Computed values

formula; case; functional; remark; highest Γ-point phonon frequency [cm^-1]
C49 ZrSi2; (001)-plane biaxial strain: -2%; DFT (r2SCAN); without LO-TO splitting; 460